V_O + S near the interface of a-ZrO2 on a-Al2O3 (a-Al2O3 side of interface 1, d = 0.1 Å) was studied in TASK (remark: one site in one model; the passivant doesn't stay bonded at the defect; includes a wider rearrangement of the stack; an unsure charge correction; the same calculation in HSE06 missed its lab check), where its trap energy E_T − E_V for the +6/+2 transition, with respect to the a-ZrO2 valence band equals 1.11 eV.

Within TASK, an O vacancy near the interface of amorphous ZrO2 on amorphous SiO2 (4.1 Å into the amorphous SiO2 from interface 2, at a site bonded to 2 Si) (remark: one site in one model; a metastable level in HSE06; not converged with the cell's size; the same calculation in HSE06 missed its lab check) is found to have a trap energy E_T − E_V for the +2/+1 transition, with respect to the a-ZrO2 valence band of 2.60 eV.